First-principles data

r2SCAN predicts that monoclinic Sr2Cu2S3 [C2/m] (remark: without LO-TO splitting) has a top optical phonon of 309 cm⁻¹.